Calculated properties

* the gas-phase dissociative electron attachment e⁻ + V(OH)4 → V(OH)3⁻ + OH: PBE0-D3(BJ)//ωB97X-D3(BJ) (remark: not checked against measurements) thermodynamic threshold (T = 0 K) 2.94 eV